First-principles data

monoclinic InGaAlP3 in Cm, neutral indium-on-phosphorus antisite defect (next to 2 Al, 1 Ga and 1 In), biaxially strained by +1.6% in the (100) plane (ordered-cell indices), supercell of 36 atoms, chemical potentials of the pure elements by r2SCAN (remark: doubtful: it includes the strain energy of another functional's geometry) => formation energy 3.7 eV